{"compound": "pseudomorphic ruthenium on the bare (100) face of cubic-phase TaN", "method": "r²SCAN+rVV10", "remark": "this method missed its lab check on wetting; depends on the slab's thickness, as the crystal is unstable; includes a change of the substrate itself; a soft, vacancy-free slab, unlike the real crystal; the slab's layers can slide, which moves energies by 0.2 eV", "ΔE per atom for adding monolayer 1 from unstrained bulk metal (< 0 for wetting) [eV]": 0.78, "difference in surface energy between the 1 ML-covered and clean substrate, film atoms referenced to the bulk metal [J/m^2]": 1.29, "−E_ads per atom for the first monolayer, relative to free atoms (positive = bound) [eV]": 5.89}
{"compound": "gas-phase dissociative electron attachment e⁻ + n-C6H14 → nBu⁻ + C2H5", "system": "parent molecule: hexane", "method": "ωB97M-V//ωB97X-D3(BJ)", "remark": "not checked against measurements", "thermodynamic energy threshold E_thr at 0 K [eV]": 3.75}
{"compound": "cubic W", "space_group": "#229", "system": "under uniaxial strain perpendicular to (100), in-plane lattice parameters fixed", "method": "RPBE", "remark": "past the first instability in r2SCAN", "true stress in tension at 36% strain [GPa]": 48.1}
{"compound": "pseudomorphic Ru on Mo(100)", "method": "r²SCAN+rVV10", "remark": "this method missed its lab check on wetting; the slab's magnetism may be an artefact", "ΔE per atom for adding monolayer 1 from unstrained bulk metal (< 0 for wetting) [eV]": -0.47, "differential formation energy per atom of monolayer 2 (reference: unstrained bulk metal) [eV]": 0.92, "differential formation energy per atom of monolayer 3 (reference: unstrained bulk metal) [eV]": 0.44, "difference in surface energy between the 1 ML-covered and clean substrate, film atoms referenced to the bulk metal [J/m^2]": -0.76, "−E_ads per atom for the first monolayer, relative to free atoms (positive = bound) [eV]": 7.14, "overlayer-to-subsurface energy difference per atom, E_sub − E_surf, for the first ML capped by one substrate layer [eV]": 0.89}
{"compound": "cubic MgO", "space_group": "#225", "system": "substitutional B impurity at the Mg site (B(Mg))", "method": "r²SCAN with HSE06 band edges", "remark": "such peaks were too low in GaN; this method missed its lab check on levels", "emission peak energy for radiative hole capture in charge state 0 [eV]": 3.58}
{"compound": "orthorhombic Hf0.5Zr0.5O2(100) on amorphous SiO2", "system": "Si atom (bonded to 3 O at 1.55 to 1.56 Å; 2.1 Å from the defect's centre; 3.9 Å into the amorphous SiO2 from the interface) at an O vacancy (charge +2; 2.1 Å into the amorphous SiO2 from the interface) in a stack", "method": "HSE06 ΔSCF", "remark": "atoms' shifts narrowly missed their lab check; one small model of the interface; the alloy is an ordered stand-in; includes a wider rearrangement of the stack; the frozen core made Si's shifts 12% too large in test molecules", "Si 2p binding energy shift relative to the average inside the defect-free amorphous SiO2 [eV]": 2.62}
{"compound": "elementary step CH3CH* → CH3C* + H* at the Co/Si-terminated (100) surface of CoSi", "method": "harmonic transition-state theory on RPBE//rev-vdW-DF2", "log10 of the forward rate coefficient in s⁻¹ at 200 °C": 6.6, "log10 of the forward rate coefficient in s⁻¹ at 300 °C": 7.8, "log10 of the forward rate coefficient in s⁻¹ at 400 °C": 8.7, "log10(k_rev/s⁻¹) at 300 °C, per site at unit coverages": 10.2}
{"compound": "a-In2O3", "system": "O atom (bonded to 4 In; 2.60 Å from the defect) at an O vacancy holding two H (charge 0; as two H on metals; the missing O was bonded to 4 In; nearest metals In at 1.8 Å, In at 2.4 Å, In at 2.5 Å, In at 3.1 Å and In at 3.7 Å)", "method": "HSE06 on r²SCAN geometries", "remark": "such values missed their lab check; a learned potential made the glass", "¹⁷O NMR quadrupolar coupling parameter C_Q [MHz]": -2.07}
{"compound": "Si(100)-(2×1) with every dimer capped by one OH and one H, the OH groups aligned on one side of the row", "system": "surface Si atom (bonded to H and 2 Si, and to C of the adsorbate; 1.4 Å below the adsorbate-free surface's top heavy atom) beside reacted CO2 (inserted into a surface Si-Si bond), adsorbed at a surface density of 0.85 × 10¹⁴ per cm²", "method": "HSE06 ΔSCF on r²SCAN+rVV10 geometries", "remark": "other products may be lower", "Si 2p3/2 core-level binding energy (CLBE, from the surface's pre-adsorption vacuum level, aligned to one measured peak) [eV]": 104.33, "XPS chemical shift of Si 2p3/2 from the substrate component [eV]": 0.64}
{"compound": "gas-phase ion-pair formation e⁻ + Bi(OMe) → Bi⁺ + OCH3⁻ + e⁻", "method": "PBE0-D3(BJ)//ωB97X-D3(BJ)", "remark": "not checked against measurements; an atom's spin-orbit lowering may be too small", "thermodynamic energy threshold E_thr at 0 K [eV]": 8.07}
{"compound": "gas-phase reaction TiCl3(OMe) → TiCl2(OMe) + Cl", "method": "PBE0-D3(BJ)", "R(Ti-Cl_LG) in the reactant, LG = leaving group [angstrom]": 2.189, "total Mayer-Wiberg bond order to the leaving ligand": 0.99, "k_rel (relaxed force constant) of the bond undergoing dissociation [N/m]": 247, "Σq_Bader over the atoms of the leaving ligand, reactant state [e]": -0.57, "vertical bond dissociation energy, electronic energy only [kJ/mol]": 426}
{"compound": "(0001) surface of β-Si3N4 with 6.0 NH2 nm⁻² and 6.0 NH nm⁻²", "system": "etch step (*N)2SiF2 + HCl(g) → (*N)SiClF2 + *NH (HCl breaking the Si-N back bond; once the site has reacted with 1 HF; the site also has a dative bond to *NH2), periodic surface cell, 1.50 nm² in area", "method": "r²SCAN+rVV10", "length of the Si–Cl bond formed in the reaction, in the product geometry [angstrom]": 2.47, "length of the N–H bond formed in the reaction, in the product geometry [angstrom]": 1.02}
{"compound": "reaction N2* → 2 N* on Si-terminated CoSi2(111) precovered with 16.1 Si per nm²", "system": "slab area 1.12 × 10⁻¹⁴ cm² per cell", "method": "RPBE//rev-vdW-DF2", "remark": "the surface itself rearranges", "forward activation barrier from the adsorbed reactant [eV]": 2.52, "transition-state level on the energy profile, with the gas-phase reactant as zero [eV]": 2.57, "transition-state destabilization relative to the clean surface, both energies referenced to the gas (positive = less stable) [eV]": -0.43}
{"compound": "removal of one neutral bromine atom from gaseous SiFClBr2⁻ to leave SiFClBr⁻", "method": "ωB97M-V//ωB97X-D3(BJ)", "remark": "not checked against measurements", "dissociation energy (T = 0 K) [eV]": 1.95}
{"compound": "the reaction Al(C2H5)2(dmap)* → Al(C2H5)2* + dmap* on Al/Ni-terminated NiAl(110)", "system": "dmap: 1-dimethylamino-2-propoxide", "method": "harmonic transition-state theory on r²SCAN+rVV10//rev-vdW-DF2", "remark": "the same calculation in rev-vdW-DF2 missed its lab check on barriers", "log10 of the forward rate coefficient in s⁻¹ at 200 °C": 3.7, "log10 of the forward rate coefficient in s⁻¹ at 300 °C": 5.4, "log10 of the forward rate coefficient in s⁻¹ at 400 °C": 6.6, "log10(k_rev/s⁻¹) at 300 °C, per site at unit coverages": 7.5, "log10 of the reaction probability per gas-surface collision at 300 °C": 0.0}
{"compound": "gaseous H2NO", "system": "name: aminoxyl radical", "method": "binary-encounter-Bethe (BEB) theory on Hartree-Fock orbitals with an ωB97M-V threshold", "remark": "not checked against measurements", "σ_ion (total, electron impact, 70 eV) [Å²]": 3.81, "σ_ion (total, electron impact, 100 eV) [Å²]": 3.91, "σ_ion (total, electron impact, 200 eV) [Å²]": 3.34, "σ_ion (total, electron impact, 500 eV) [Å²]": 2.08, "σ_ion (total, electron impact, 1000 eV) [Å²]": 1.29}
{"compound": "monoclinic HfO2", "system": "substitutional Ta impurity at the Hf site (Ta(Hf)), defects of charge +1 at 1 × 10²⁰ cm⁻³, no scattering by free electrons or holes", "method": "PBEsol (partly with r²SCAN force constants) + T-matrix and Boltzmann transport", "remark": "the same calculation in r2SCAN missed its lab check on dopants that give free carriers; the defect's scattering is probably a little low; the change in the bonds probably reaches beyond the atoms calculated; the host's anharmonic force constants fit less well than usual", "average defect scattering rate of 1.5 THz phonons from the force-constant difference alone [ns⁻¹]": 0.20, "average defect scattering rate of 2 THz phonons from the force-constant difference alone [ns⁻¹]": 0.71, "average defect scattering rate of 3 THz phonons from the force-constant difference alone [ns⁻¹]": 4.4, "average defect scattering rate of 4 THz phonons from the force-constant difference alone [ns⁻¹]": 9.5, "average defect scattering rate of 6 THz phonons from the force-constant difference alone [ns⁻¹]": 14, "average defect scattering rate of 8 THz phonons from the force-constant difference alone [ns⁻¹]": 28}
{"compound": "Hf0.5Zr0.5O2:Ca (Pca2₁, 3.12% cation-site substitution, 1.56% of O sites vacant for charge balance)", "system": "ε_biax = -2%, (001) film, one Zr16Hf15CaO63 SQS, monodomain, axes: 1 long, 3 along P (P = 0 in fluorite)", "method": "PBEsol", "remark": "not checked against measurements", "second-order elastic constant C44 [GPa]": 84, "second-order elastic constant C55 [GPa]": 89, "second-order elastic constant C66 [GPa]": 129}
{"compound": "monoclinic (P21/c) HfO2 with Lu on 12.5% of the cation sites and Ta on 12.5% of the cation sites", "system": "stress-free, one quasi-random Hf24Lu4Ta4O64 cell", "method": "LDA", "remark": "not checked against measurements", "pseudocubic short-axis length [angstrom]": 5.051, "pseudocubic lattice parameter bpc, with apc ≤ bpc ≤ cpc [angstrom]": 5.151, "pseudocubic long-axis length [angstrom]": 5.210}
{"compound": "Si3Ge (P-4m2) with P on 3.12% of the Ge sites (3.8×10²⁰ cm⁻³)", "system": "ordered alloy, periodic array of neutral dopants, at the undoped r2SCAN lattice, no spin-orbit coupling", "method": "HSE06 on r²SCAN geometries", "remark": "this method missed its lab check", "optical effective mass of the undoped host in the rigid-band approximation at the same electron concentration [mₑ]": 0.422, "unscreened plasmon energy of the undoped host at matched electron density in the rigid-band approximation (RBA) [eV]": 1.11}
{"compound": "thermal ALD of Rh on Rh(111) using Rh(acac)(cod) and Si2H6", "system": "doses: 10 Pa for 2 s then 100 Pa for 10 s, with 5 s purges, acac: acetylacetonate, cod: 1,5-cyclooctadiene", "method": "a mean-field microkinetic model on r²SCAN+rVV10//rev-vdW-DF2 (worse than guessing on published processes)", "remark": "this model missed its lab check; the model has no sink for the precursor's carbon, so any that stays limits growth; the slab's lower magnetic state isn't used; no growth of Rh, with solid Rh3Si4 favoured; that may be false, as this functional puts deposition too far uphill", "net number of Rh atoms deposited per unit area per cycle at 100 °C [atoms/nm²]": 0.00}
{"compound": "appearance of Si⁺ from gas-phase SiI under electron impact (co-products: I + 2 e⁻)", "method": "CCSD(T)//ωB97X-D3(BJ)", "remark": "not checked against measurements", "thermodynamic energy threshold E_thr at 0 K [eV]": 11.07}
{"compound": "SiO2 on the polar faces of 4H-SiC", "system": "C atom (bonded to 1 H at 1.09 Å and 3 Si at 1.99 to 2.01 Å; 0.5 Å into the amorphous SiO2 from the interface at the Si face (0001) of 4H-SiC) in a stack", "method": "HSE06", "remark": "one small model of the interface", "ground-state IAO charge of C [e]": -0.78}
{"compound": "amorphous InGaZnO4 with a low mass density of 5.53 g cm⁻³", "system": "Ga atom (bonded to 4 O; to 5 O without the defect; 2.98 Å from the defect) at interstitial H (charge -1; as a hydroxyl; nearest metals Ga at 2.3 Å, Ga at 2.4 Å, Ga at 3.0 Å, Ga at 3.0 Å and Ga at 3.1 Å)", "method": "r²SCAN", "remark": "not checked against measurements; a learned potential made the glass; metals trap two of the electrons, and in HSE06 such forms are almost never as stable as charge +1; includes a lasting rearrangement of the glass; without the cell's charged background, about 0.2 eV higher per unit of positive charge; with the core hole its sign may differ", "Ga 1s XPS binding energy shift (initial-state approximation) referenced to the mean of all Ga sites in the defect-free film [eV]": 0.63, "ΔEB(Ga 1s, initial state) with respect to the same site in the defect-free cell [eV]": 0.26}
{"compound": "amorphous In-Ga-Zn oxide (In:Ga:Zn = 4:2:3)", "system": "O atom (bonded to 1 In, 1 Ga and 2 Zn at 1.82 to 2.26 Å), defect-free, quenched sample 6", "method": "LAK on r²SCAN geometries", "remark": "such values missed their lab check; a learned potential made the glass", "¹⁷O NMR quadrupolar coupling parameter C_Q [MHz]": 1.70}
{"compound": "the intermediate in the aqueous cleavage of the Ga-O bond of Ga(OH)2(H2O)-OZn(OH)(H2O)2 (a cluster model of an oxide of In, Ga, Zn or Sn, such as IGZO or ITO) by H2O2 (keeping its O-O bond)", "system": "3 further explicit waters, etchant at 1 mol/L, a path on which the metal first binds the new group; at this point: with the bond whole and a new group other than water on the metal", "method": "ωB97M-V/SMD//B3LYP-D4", "Ga–O(leaving group) Wiberg bond index": 0.58, "IAO charge on the central Ga atom [e]": 1.34, "IAO charge on the leaving O [e]": -0.98}
{"compound": "defective monoclinic ZrO2 (P21/c) containing non-charge-compensated O vacancies, 6.25% of O sites", "system": "unstrained Zr32O60 supercell", "method": "LDA", "remark": "not checked against measurements", "pseudocubic short-axis length [angstrom]": 5.074, "pseudocubic lattice parameter bpc, with apc ≤ bpc ≤ cpc [angstrom]": 5.181, "pseudocubic long-axis length [angstrom]": 5.212}
{"compound": "Si–O bond cleavage in Si(OH)3-OSi(OH)3 (a cluster model of SiO2) by OH⁻ in aqueous solution", "system": "no further explicit waters, etchant at 1 mol/L, associative path", "method": "r²SCAN-D4/SMD//B3LYP-D4", "remark": "this method missed its lab check; the change with temperature is unreliable; with so few waters the separated reactants lie too high, so the etchant seems too reactive", "log10 k (Eyring, per bond, k in s⁻¹, 80 °C, 1 M etchant)": 6.8}
{"compound": "elementary step CH3CC* → CH2CC* + H* at the Al/Sc-terminated (111) surface of Al3Sc", "method": "harmonic transition-state theory on r²SCAN+rVV10//rev-vdW-DF2", "remark": "the same calculation in rev-vdW-DF2 missed its lab check on barriers", "log10 of the forward rate coefficient in s⁻¹ at 200 °C": 2.8, "log10 of the forward rate coefficient in s⁻¹ at 300 °C": 4.7, "log10 of the forward rate coefficient in s⁻¹ at 400 °C": 6.0, "log10(k_rev/s⁻¹) at 300 °C, per site at unit coverages": 6.5}
{"compound": "e + WO2(NH2) → O + WO(NH2)+ + 2e (dissociative ionization, gas phase)", "method": "r²SCAN-D4//ωB97X-D3(BJ)", "remark": "not checked against measurements; a ground state's spin is unsure", "thermodynamic energy threshold E_thr at 0 K [eV]": 15.29}
{"compound": "α-cristobalite SiO2(101) with 4.9 single silanols per nm²", "system": "C atom (in C6H19HfInN3O2; bonded to 3 H and N; 4.9 Å above the adsorbate-free surface's top heavy atom; one of 5 alike) of the adsorbed product of the step In-O-H* + Hf(NMe2)4 → In-O-Hf(NMe2)3* + HNMe2 (earlier: InMe3 binds at O-H and loses Me as CH4, then H2O replaces the grafted group's Me with OH, releasing CH4 (twice)), coverage 0.61 per nm²", "method": "HSE06 ΔSCF on r²SCAN+rVV10 geometries", "remark": "its lab check passed, but had no case like this; the product may have lower forms", "C 1s core-level binding energy (CLBE, from the surface's pre-adsorption vacuum level, aligned to one measured peak) [eV]": 291.86}
{"compound": "Ir(111) surface with a cyclopentadienyl adlayer", "system": "slab area 1.03 × 10⁻¹⁴ cm² per cell", "method": "rev-vdW-DF2", "surface work function at 1.0 adsorbates/nm² [eV]": 4.67, "mean net charge per adsorbate from Bader analysis, coverage 1.0 per nm² [e]": -0.07, "surface work function at 1.9 adsorbates/nm² [eV]": 4.02, "mean net charge per adsorbate from Bader analysis, coverage 1.9 per nm² [e]": -0.19, "surface work function at 2.9 adsorbates/nm² [eV]": 3.69, "mean net charge per adsorbate from Bader analysis, coverage 2.9 per nm² [e]": -0.27}